Simulation summary

1. Al1 In7 P8 (F-43m, no. 216), phosphorus 2p3/2 core state: HSE06 binding energy from the valence band top 127.69 eV
2. La1 Nb3 O9 (P2_1/m, no. 11), CB electrons: r2SCAN+SOC Seebeck coefficient at 900 K (doping 1e+18 per cm³) -754 μV/K, Seebeck coefficient at 900 K (doping 1e+19 per cm³) -556 μV/K, Seebeck coefficient at 900 K (doping 1e+20 per cm³) -358 μV/K, Seebeck coefficient at 900 K (doping 1e+21 per cm³) -169 μV/K
3. BaCuP (P-6m2), at 600 K: r²SCAN lattice thermal conductivity (a) 1.8 W/(m K), lattice thermal conductivity (b) 1.8 W/(m K), lattice thermal conductivity (c) 2.6 W/(m K)
4. Ge1 N4 Sn1 Zn2 (I-4, no. 82): r²SCAN rms displacement along one axis at 298 K (Zn) 0.073 Å, rms displacement along one axis at 298 K (Sn) 0.060 Å, rms displacement along one axis at 298 K (Ge) 0.057 Å, rms displacement along one axis at 298 K (N) 0.067 Å
5. MoNi3 (Pmmn): r²SCAN mean phonon frequency (Mo) 189 cm-1, mean phonon frequency (Ni) 208 cm-1
6. O4 Se1 Zn1 (Cmcm, no. 63): r²SCAN electronic permittivity 3.35, ionic permittivity 6.80, refractive index 1.83, birefringence 0.060, reflectance below the gap 0.086, electronic polarisability 7.63 Å³ per formula unit
7. N2 Nb1 O2 Ta1 (C2/m, no. 12), T = 600 K: r²SCAN lattice thermal conductivity within one 100 nm grain (a) 2.6 W/(m K), lattice thermal conductivity within one 100 nm grain (b) 4.8 W/(m K), lattice thermal conductivity within one 100 nm grain (c) 2.4 W/(m K)
8. Ru5 Si3 (Pbam, no. 55): r²SCAN rms displacement along one axis at 298 K (Ru) 0.063 Å, rms displacement along one axis at 298 K (Si) 0.078 Å
9. O7 Rb6 Si2 (P2_1/c, no. 14): r²SCAN mean phonon frequency (Rb) 90 cm-1, mean phonon frequency (Si) 568 cm-1, mean phonon frequency (O) 415 cm-1
10. N4 Si1 Sn1 Zn2 (Pmn2_1, no. 31), T = 600 K: r²SCAN cubic forces at classical thermal displacements percent of harmonic 20, four phonon percent of heat carrying phonons scattering 9, tunnelling percent of conductivity 2
11. AgZnInTe3 (Cm): HSE06+SOC undoped Seebeck coefficient with scattering by density of states (600 K) -729 μV/K, undoped Seebeck coefficient with scattering by density of states (900 K) -488 μV/K
12. Ba2 Ge1 S5 (Cm, no. 8): r2SCAN+rVV10 and r2SCAN (remark: signs depend on the cell's orientation) piezoelectric stress coefficient (e11) 0.29 C/m², piezoelectric stress coefficient (e12) 0.26 C/m², piezoelectric stress coefficient (e13) 0.11 C/m², piezoelectric stress coefficient (e15) 0.03 C/m², piezoelectric stress coefficient (e24) 0.20 C/m², piezoelectric stress coefficient (e26) -0.41 C/m²